Crystal; Symmetry; Theory; Remark; Mixing energy relative to CsPt2Se3 and KPt2Se3 in the R-3m structure [meV atom⁻¹]
rhombohedral CsKPt4Se6; R3m; LDA; doubtful: it includes the strain energy of another functional's geometry; 7.356